DFT results

BiSn₅Y₈ [I4̄], neutral H interstitial, pure-element reservoirs, 28-atom supercell by SCAN (remark: doubtful: it includes the strain energy of another functional's geometry) → defect formation energy -0.40 eV